Formula & Symmetry & Case & Functional & Remark & RPBE energy barrier for N$_2$ dissociation from the molecularly adsorbed state [eV] & E$_a$(N$_2$(g) dissociative adsorption, RPBE) [eV] & RPBE energy of N$_2$ fragments coadsorbed on neighboring sites [eV] & N$_2$ dissociation TS energy (RPBE) [eV] \\
\hline
Y3PdAg2In3 & P-6 & (11-21) surface & RPBE & on the YPdAg side of (11−21), nearest to Y & 1.07 & 0.83 & -0.65 & 0.83 \\